[LDA] rhombohedral magnesium gallium sulfide (R3m, no. 160): computed smallest direct gap = 0.632 eV
[LC-ωPBE] trigonal BaVAsO6 (P312, no. 149): computed smallest direct gap = 8.325 eV
[r²SCAN] orthorhombic C3Si (Pmma, no. 51): computed smallest direct gap = 0.989 eV
[HSE] TiSSe, sheet, +4% uniaxial strain in its plane, at right angles to a shortest lattice vector, other dimensions held: computed smallest direct gap = 0.430 eV
[DD-r2SCANH] orthorhombic calcium zirconium trioxide (Pnma, no. 62), ε_biax = +2.4% in the (010) plane: computed smallest direct gap = 6.295 eV
[LDA] trigonal Ba3CaHf2O8 (barium calcium hafnium oxide) (P-3m1, no. 164): computed smallest direct gap = 3.621 eV
[HSE] monoclinic strontium metatantalate (C2/m, no. 12), ε_biax = +1.5% in the (100) plane: computed smallest direct gap = 5.679 eV, directional harmonic mean hole mass ⟨1/mh*⟩⁻¹ = 1.273 m_0, E(ε) − E(0) = 3.786 meV per atom, avg. in-plane stress (+ = tension) = 2.897 GPa [lab value: unstrained SrTa2O6 (orthorhombic, Pnma): band gap 4.4 eV]
[GGA-PBEsol] tetragonal Li10SiP2Se12 (P42mc, no. 105), uniaxially strained by +0.5% along [100]: computed smallest direct gap = 1.365 eV
[HSE06@PBE] BiSb3SeTe5, sheet, +4% uniaxial strain in its plane, at right angles to a shortest lattice vector: computed smallest direct gap = 1.296 eV
[HISS] monoclinic La3Al15Si5O37 (Cc, no. 9): computed smallest direct gap = 7.209 eV
[r²SCAN] Na4GaI5 (C2/m): computed smallest direct gap = 3.611 eV
[HSE06+D3] monoclinic ordered In0.5Al0.5Cl3 (C2, no. 5), uniaxially strained by +1.5% along [100]: computed smallest direct gap = 5.377 eV, median photon energy hν for optical transitions = 11.00 eV, E(ε) − E(0) = 0.703 meV per atom, uniaxial stress (tension positive) = 0.670 GPa
[HSE] orthorhombic Cu2Ga4AsPSe4 (C222, no. 21): computed smallest direct gap = 1.100 eV
[HSE] trigonal Ga2InPAs2 (P3m1, no. 156), ε_biax = +1.5% in the (0001) plane: computed smallest direct gap = 0.897 eV, E(ε) − E(0) = 5.413 meV per atom, avg. in-plane stress (+ = tension) = 2.114 GPa
[HSE] In3Ga3NP4As (P1), -1.5% biaxial strain in the (010) plane: computed smallest direct gap = 1.091 eV, E(ε) − E(0) = 4.873 meV per atom, avg. in-plane stress (+ = tension) = -2.456 GPa
[r²SCAN] tetragonal CsCoC4O4 (I-4, no. 82), ε_biax = -1.5% in the (001) plane: computed smallest direct gap = 4.184 eV
[HSE] Ga2SiGeO6 (P31m): computed smallest direct gap = 4.690 eV
[r2SCAN+D3(BJ)] trigonal Ga6Al2Se5S3 (P3m1, no. 156): computed smallest direct gap = 1.891 eV
[GW (G₀W₀@r2SCAN)] TlVF8 (Amm2), +2% uniaxial strain along [001], other dimensions held: computed smallest direct gap = 4.848 eV
[GGA-PBEsol] orthorhombic Ba2HgAs2 (barium mercury arsenide) (Cmc21, no. 36), ε_biax = -2.4% in the (001) plane (remark: doubtful: the gap is so narrow that the bands may be crossed or inverted): computed smallest direct gap = 0.098 eV
[r²SCAN] monoclinic Cd2TaN3 (cadmium tantalum nitride) (C2/m, no. 12): computed smallest direct gap = 1.571 eV
[HSE] rhombohedral magnesium aluminium oxide (R3m, no. 160): computed smallest direct gap = 6.694 eV
[r²SCAN] orthorhombic strontium dioxide (Pnma, no. 62), ε_biax = +1.6% in the (001) plane: computed smallest direct gap = 3.312 eV
[SCAN] tetragonal K2MgCl2Br2 (I4/mmm, no. 139): computed smallest direct gap = 5.301 eV